Calculated properties

formula, case, theory, remark, ω_harm (lowest mode of the band) [1/cm], ν̃_harm of the band's highest-wavenumber component [1/cm], harmonic IR band position for out-of-plane polarization [1/cm], harmonic frequency for in-plane polarization [1/cm]
α-quartz SiO2(10-10) with 7.6 vicinal silanols per nm², "band of the bend of OH bonded to Si (6 modes per cell) at the reacting site before the step O-H* + HfCl4 → O-HfCl3* + HCl, 1.3 nm² cell", r2SCAN+rVV10, such values missed their lab check in r2SCAN+rVV10, 992, 1051, 1034, 1024